U₂Rh₂In intermetallic (space group P4/mbm), (100) surface, d_slab = 11.3 Å
functional: BEEF-vdW
remark: doubtful: it includes the strain energy of another functional's geometry
surface energy γ: 1.51 J/m2

WCo3Al2 (space group P4/mmm), (101) surface, 7.9 Å film
functional: PET-OMat-S (machine-learned potential)
surface energy γ: 2.68 J/m2

thorium aluminum carbide (Th₂Al₂C₃) (space group Pnnm), (010) surface, d_slab = 11.5 Å
functional: PBEsol
surface energy γ: 2.17 J/m2

CaAgBi intermetallic (space group P6₃mc), (101̄0) surface, d_slab = 12.5 Å
functional: LDA
remark: doubtful: it includes the strain energy of another functional's geometry
surface energy γ: 0.98 J/m2

calcium lanthanum cobalt phosphide (CaLaCo₄P₄) (space group P4/mmm), (101) surface, d_slab = 3.5 Å
functional: PBEsol
surface energy γ: 1.55 J/m2

(010)-oriented GaAlBAs₃ surface (space group Cm), d_slab = 3.8 Å
functional: HSE06
surface energy γ: 0.57 J/m2

Li2ZnSi (space group P63/mmc), (0001) surface, 12.2 Å film
functional: HSE06
remark: doubtful: it includes the strain energy of another functional's geometry
surface energy γ: 0.41 J/m2

(010)-oriented FeSeS surface (space group P2₁/c), d_slab = 5.5 Å
functional: r²SCAN+rVV10
surface energy γ: 1.44 J/m2

YScAg₄ intermetallic (space group P4/mmm), (101) surface, d_slab = 10.0 Å
functional: PBEsol
surface energy γ: 1.54 J/m2

Pd₂CuIn intermetallic (space group P3m1), (112̄0) surface, d_slab = 5.8 Å
functional: PET-MAD-S 1.6 (machine-learned potential)
surface energy γ: 1.02 J/m2

Sc4TiIr5 (space group P4/mmm), (110) surface, 6.5 Å film
functional: HSEsol
remark: doubtful: it includes the strain energy of another functional's geometry
surface energy γ: 2.34 J/m2

magnesium lutetium aluminum oxide (MgLuAlO₄) (space group R3m), (112̄0) surface, d_slab = 6.7 Å
functional: r2SCAN
surface energy γ: 1.27 J/m2